| Formula | Space group | Case | Method | Result |
|---|---|---|---|---|
| wurtzite GaN | P63mc | C on Ga's site next to C on N's site | HSE06 | binding energy (positive if they attract) (C_Ga(+1) + C_N(0) → C_Ga–C_N(+1)) 1.52 eV; binding energy (positive if they attract) (C_Ga(+1) + C_N(-1) → C_Ga–C_N(0)) 1.44 eV |
| Sn2CdBeAs4 | I-4 | Sb-for-Sn substitution, site 2d at 0 0.5 0.75 | r2SCAN+rVV10 with HSE06 band edges | transition level above valence band (+1/0) 0.83 eV; transition level below conduction band (+1/0) 0.01 eV |